the product complex of the gas-phase protolysis Ni(CH2CHCH2)Cp + HI → Ni(CH2CHCH2)I + CpH (in the singlet electronic state) was studied in r²SCAN-D4//ωB97X-D3(BJ) (remark: not checked against measurements), where its relative enthalpy ΔH at 298 K (isolated reactants taken as zero) equals -59.5 kJ mol⁻¹.

Within PW6B95-D3(BJ)//ωB97X-D3(BJ), the product-side complex on the gas-phase ligand-exchange pathway from InF3 + SiH2Cl2 to InClF2 + SiH2ClF (spin multiplicity 1) (remark: not checked against measurements) is found to have a relative enthalpy ΔH at 298 K (isolated reactants taken as zero) of -170.4 kJ mol⁻¹.

Within PW6B95-D3(BJ)//ωB97X-D3(BJ), the reactant complex of the gas-phase ligand exchange ScCp3 + Al(CH3)3 → Sc(CH3)Cp2 + Al(CH3)2Cp (singlet) (remark: not checked against measurements) is found to have a relative enthalpy ΔH at 298 K (isolated reactants taken as zero) of -40.3 kJ mol⁻¹.

Within r²SCAN-D4//ωB97X-D3(BJ), the entrance-channel complex of the gas-phase RuOF$_4$ + CH$_3$ → RuOF$_3$ + CH$_3$F abstraction (multiplicity: doublet) (remark: not checked against measurements) is found to have a relative enthalpy ΔH at 298 K (isolated reactants taken as zero) of -15.3 kJ mol⁻¹.

the post-reaction complex of the ligand exchange SnCl$_4$ + AlI$_3$ → SnCl$_3$I + AlClI$_2$ in the gas phase (in the singlet electronic state) was studied in PBE0-D3(BJ)//ωB97X-D3(BJ) (remark: not checked against measurements), where its relative enthalpy ΔH at 298 K (isolated reactants taken as zero) equals -76.6 kJ mol⁻¹.

Within ωB97M-V//ωB97X-D3(BJ), the prereaction complex for gas-phase formation of Al(NH$_2$NH)F$_2$ and HF from AlF$_3$ and N$_2$H$_4$ by protonolysis (in the singlet electronic state) (remark: not checked against measurements) is found to have a relative enthalpy ΔH at 298 K (isolated reactants taken as zero) of -169.2 kJ mol⁻¹.

Within PBE0-D3(BJ)//ωB97X-D3(BJ), the encounter complex of RhCl(PF3) and HCl en route to the oxidative-addition product RhHCl2(PF3) in the gas phase (triplet spin state) (remark: not checked against measurements) is found to have a relative enthalpy ΔH at 298 K (isolated reactants taken as zero) of -44.6 kJ mol⁻¹.

Within r²SCAN-D4//ωB97X-D3(BJ), the product complex of the gas-phase ligand exchange AlH(CH3)2 + AlH3 → AlH2(CH3) + AlH2(CH3) (singlet) (remark: not checked against measurements) is found to have a relative enthalpy ΔH at 298 K (isolated reactants taken as zero) of -157.0 kJ mol⁻¹.

the reactant complex of the gas-phase oxidative addition Rh(CH2CHCH2)(CO) + H2O → RhH(CH2CHCH2)(OH)(CO) (singlet) was studied in PW6B95-D3(BJ)//ωB97X-D3(BJ) (remark: not checked against measurements), where its relative enthalpy ΔH at 298 K (isolated reactants taken as zero) equals -59.2 kJ mol⁻¹.

the encounter complex of PtCl2(CO) and N2H4 en route to the oxidative-addition product Pt(NH2)2Cl2(CO) in the gas phase (spin multiplicity 1) was studied in PBE0-D3(BJ)//ωB97X-D3(BJ) (remark: not checked against measurements), where its relative enthalpy ΔH at 298 K (isolated reactants taken as zero) equals -211.8 kJ mol⁻¹.

Within PW6B95-D3(BJ)//ωB97X-D3(BJ), the entrance-channel complex of the gas-phase TaF$_5$ + SiH$_3$ → TaF$_4$ + SiH$_3$F abstraction (multiplicity: doublet) (remark: not checked against measurements; strong spin-orbit coupling is left out) is found to have a relative enthalpy ΔH at 298 K (isolated reactants taken as zero) of -25.2 kJ mol⁻¹.

Within PW6B95-D3(BJ)//ωB97X-D3(BJ), the reactant-side complex (MoOCl$_4$ + HOSiH$_2$OSiH$_2$OH → MoO(OSiH$_2$OSiH$_2$OH)Cl$_3$ + HCl, gas phase) (singlet; second reactant: a molecular model of a pair of neighbouring silanols; surface modeled: silica) (remark: not checked against measurements) is found to have a relative enthalpy ΔH at 298 K (isolated reactants taken as zero) of -68.1 kJ mol⁻¹.

Within PW6B95-D3(BJ)//ωB97X-D3(BJ), the reactant complex of the gas-phase reaction Mo(CO)5 + Si(OH)(OSiH3)3 → MoH(OSi(OSiH3)3)(CO)5 (singlet; second reactant: a molecular model of a lone silanol; surface modeled: silica) (remark: not checked against measurements) is found to have a relative enthalpy ΔH at 298 K (isolated reactants taken as zero) of -96.7 kJ mol⁻¹.

Within PW6B95-D3(BJ)//ωB97X-D3(BJ), the reactant complex of the gas-phase reaction HfI4 + Si(OCH3)(OSiH3)3 → Hf(CH3O)I3 + SiI(OSiH3)3 (singlet; second reactant: a molecular model of a methoxy group; surface modeled: silica) (remark: not checked against measurements) is found to have a relative enthalpy ΔH at 298 K (isolated reactants taken as zero) of -110.5 kJ mol⁻¹.

Within PW6B95-D3(BJ)//ωB97X-D3(BJ), the pre-reaction complex of the gas-phase protolysis NbF$_5$ + CH$_3$CH(CH$_3$)OH → Nb(CH$_3$CH(CH$_3$)O)F$_4$ + HF (in the singlet electronic state) (remark: not checked against measurements) is found to have a relative enthalpy ΔH at 298 K (isolated reactants taken as zero) of -96.5 kJ mol⁻¹.

the reactant complex of the gas-phase protolysis Rh(C2H4)2Cp + HCOOH → Rh(C2H4)2(HCOO) + CpH (singlet) was studied in ωB97M-V//ωB97X-D3(BJ) (remark: not checked against measurements), where its relative enthalpy ΔH at 298 K (isolated reactants taken as zero) equals -36.9 kJ mol⁻¹.

the product complex of the gas-phase ligand exchange Ir(acac)(cod) + BH3 → IrH(cod) + BH2OC(CH3)(CHC(CH3)(O)) (singlet; acac: acetylacetonate, cod: 1,5-cyclooctadiene) was studied in ωB97M-V//ωB97X-D3(BJ) (remark: not checked against measurements), where its relative enthalpy ΔH at 298 K (isolated reactants taken as zero) equals -147.1 kJ mol⁻¹.

Within PW6B95-D3(BJ)//ωB97X-D3(BJ), the reactant complex of the gas-phase addition MoO2Cl2 + HCHO → Mo(HCOO)(OH)Cl2 (singlet) (remark: not checked against measurements) is found to have a relative enthalpy ΔH at 298 K (isolated reactants taken as zero) of -30.0 kJ mol⁻¹.

Within ωB97M-V//ωB97X-D3(BJ), the pre-reactive complex for gas-phase ligand exchange between SnCl$_2$ and AlH$_3$ to form SnHCl and AlH$_2$Cl (in the singlet electronic state) (remark: not checked against measurements) is found to have a relative enthalpy ΔH at 298 K (isolated reactants taken as zero) of -16.2 kJ mol⁻¹.

the reactant complex of the gas-phase oxidative addition Ru(C2H5)Cp(CO) + HCl → RuH(C2H5)CpCl(CO) (in the singlet electronic state) was studied in ωB97M-V//ωB97X-D3(BJ) (remark: not checked against measurements), where its relative enthalpy ΔH at 298 K (isolated reactants taken as zero) equals -27.6 kJ mol⁻¹.

the reactant complex of the gas-phase reaction Zr(N(CH3)2)4 + cyclo[NHSiH2NHSiH2] → Zr(NHSiH2NHSiH2N(CH3)2)(N(CH3)2)3 (singlet; second reactant: a molecular model of a silazane ring of two Si; surface modeled: silicon nitride) was studied in ωB97M-V//ωB97X-D3(BJ) (remark: not checked against measurements; a structure keeps a stray imaginary mode), where its relative enthalpy ΔH at 298 K (isolated reactants taken as zero) equals -66.2 kJ mol⁻¹.

Within ωB97M-V//ωB97X-D3(BJ), an intermediate of the gas-phase ligand exchange ScCp3 + AlH3 → ScHCp2 + AlH2Cp (singlet state, old and new bonds both present) (remark: not checked against measurements) is found to have a relative enthalpy ΔH at 298 K (isolated reactants taken as zero) of -119.5 kJ mol⁻¹.

Within PBE0-D3(BJ)//ωB97X-D3(BJ), the encounter complex of RhCl(PF3) and N2H4 en route to the oxidative-addition product Rh(NH2)2Cl(PF3) in the gas phase (triplet spin state) (remark: not checked against measurements) is found to have a relative enthalpy ΔH at 298 K (isolated reactants taken as zero) of -104.0 kJ mol⁻¹.

Within PBE0-D3(BJ)//ωB97X-D3(BJ), the reactant-side complex (CH$_3$CH$_2$OH + Si(O)(OSiH$_3$)$_3$ → CH$_2$CH$_2$OH + Si(OH)(OSiH$_3$)$_3$, gas phase) (doublet; second reactant: a molecular model of a non-bridging oxygen, which is an Si-O radical; surface modeled: silica) (remark: not checked against measurements) is found to have a relative enthalpy ΔH at 298 K (isolated reactants taken as zero) of -37.0 kJ mol⁻¹.

Within PBE0-D3(BJ)//ωB97X-D3(BJ), the reactant complex of the gas-phase abstraction RuOF4 + H → RuOF3 + HF (doublet) (remark: not checked against measurements) is found to have a relative enthalpy ΔH at 298 K (isolated reactants taken as zero) of 0.4 kJ mol⁻¹.

Within PBE0-D3(BJ)//ωB97X-D3(BJ), the reactant complex of the gas-phase protolysis AlCl3 + N2H4 → Al(NH2NH)Cl2 + HCl (singlet) (remark: not checked against measurements) is found to have a relative enthalpy ΔH at 298 K (isolated reactants taken as zero) of -166.0 kJ mol⁻¹.

the product complex of the gas-phase ligand exchange PtF6 + BH3 → PtHF5 + BH2F (triplet) was studied in r²SCAN-D4//ωB97X-D3(BJ) (remark: not checked against measurements; strong spin-orbit coupling is left out), where its relative enthalpy ΔH at 298 K (isolated reactants taken as zero) equals -256.0 kJ mol⁻¹.

Within PW6B95-D3(BJ)//ωB97X-D3(BJ), the post-reactive complex for ZrF$_4$ + Si$_2$H$_6$ → Zr(SiH$_3$)F$_3$ + SiH$_3$F (silylation, gas phase) (in the singlet electronic state) (remark: not checked against measurements) is found to have a relative enthalpy ΔH at 298 K (isolated reactants taken as zero) of 59.0 kJ mol⁻¹.

the reactant complex of the gas-phase silylation Ni(acac)2 + Si2H6 → Ni(SiH3)(acac) + SiH3OC(CH3)(CHC(CH3)(O)) (triplet; acac: acetylacetonate) was studied in PW6B95-D3(BJ)//ωB97X-D3(BJ) (remark: not checked against measurements; a ground state's spin is unsure), where its relative enthalpy ΔH at 298 K (isolated reactants taken as zero) equals -25.3 kJ mol⁻¹.

an intermediate of the gas-phase oxidative addition Rh(EtCp) + H2 → RhH2(EtCp) (spin multiplicity 3, containing both old and new bonds) was studied in PBE0-D3(BJ)//ωB97X-D3(BJ) (remark: not checked against measurements), where its relative enthalpy ΔH at 298 K (isolated reactants taken as zero) equals -82.5 kJ mol⁻¹.

Within PBE0-D3(BJ)//ωB97X-D3(BJ), the product complex of the gas-phase protolysis Ni(CH2CHCH2)Cp + HCOOH → Ni(HCOO)Cp + CH3CHCH2 (in the singlet electronic state) (remark: not checked against measurements) is found to have a relative enthalpy ΔH at 298 K (isolated reactants taken as zero) of -53.1 kJ mol⁻¹.

Within PW6B95-D3(BJ)//ωB97X-D3(BJ), the reactant complex of the gas-phase reaction Ru(chd)(CO)2 + Si(OH)(NH2)3 → RuH(OSi(NH2)3)(chd)(CO)2 (singlet; second reactant: a molecular model of a silanol on nitride; surface modeled: silicon nitride; chd: 1,3-cyclohexadiene) (remark: not checked against measurements) is found to have a relative enthalpy ΔH at 298 K (isolated reactants taken as zero) of -100.8 kJ mol⁻¹.